Calculated properties

At the r2SCAN+rVV10 level, the band of the Si-O stretch of OH bonded to Si (mixed with the motion of the slab's own bonds; one mode per cell) at the reacting site before the step O-HfCl3* + MeOH → O-HfCl2(OMe)* + HCl (earlier: HfCl4 binds at O-H and loses Cl as HCl) on SiO₂(101) (α-cristobalite, 4.9 single silanols/nm²) (computational cell 1.6 nm² in area) shows a ⟨d⟩ of the stretching bonds of 1.619 Å, a bond-parallel Cartesian force constant k∥ between the two bonded atoms of 27.7 eV/Å² and a weight of the assigned motion in the band of 64 %.